Calculated properties

crystal; space group; case; functional; electronic density of states near the Fermi level (within about 0.4 eV) [states/eV per atom]
Ti2Pt9Ge; P4/mmm; Au substituting for Pt (site 1 of 4), 1 in 18; DFT-PBEsol; 0.611
AgIn₅; No. 123; substitutional cadmium on the indium site (CdIn) (site 3 of 3), 1 in 20; DFT-r2SCAN; 0.416